{"formula": "cubic BaTiO3", "case": "no spin", "xc": "r²SCAN", "calculated electronic band gap [eV]": 2.17, "lab value": "BaTiO3 (Pm-3m): band gap = 3.41 eV (thermal gap from high-temperature equilibrium conductivity (above 600 C), conductivity minimum vs PO2)"}
{"formula": "tetragonal Ba2OTe", "sg": "P4/nmm, No. 129", "xc": "HSE06", "calculated electronic band gap [eV]": 2.64, "lab value": "optical gap = 3.0 eV (approximate value)"}
{"formula": "ScCrTeO6", "sg": "P-31c", "xc": "HSE06", "calculated electronic band gap [eV]": 4.13}
{"formula": "monoclinic Mg3Ta2O8", "sg": "C2/c, No. 15", "xc": "HSE06", "calculated electronic band gap [eV]": 6.27}
{"formula": "triclinic Ag8MoSb7S8", "sg": "P1, No. 1", "xc": "HSE06", "calculated electronic band gap [eV]": 0.00}
{"formula": "cubic Sc3GaN4", "sg": "Pm-3m, No. 221", "xc": "r2SCAN+rVV10", "calculated electronic band gap [eV]": 0.00}
{"formula": "orthorhombic BiTiO3Cl", "sg": "Pnma, No. 62", "xc": "HSE06", "calculated electronic band gap [eV]": 4.30}
{"formula": "Sb3S2", "sg": "C2/m", "xc": "HSE06", "calculated electronic band gap [eV]": 0.73}
{"formula": "BiAuW2O8", "sg": "C2/m", "xc": "r2SCAN+rVV10", "calculated electronic band gap [eV]": 2.51}
{"formula": "KGaTe2", "sg": "Fdd2", "xc": "HSE06", "calculated electronic band gap [eV]": 2.31}
{"formula": "rhombohedral W9C4", "sg": "R32, No. 155", "xc": "r²SCAN", "calculated electronic band gap [eV]": 0.00}
{"formula": "rhombohedral MgHfO3", "sg": "R3c, No. 161", "xc": "HSE06", "calculated electronic band gap [eV]": 6.97}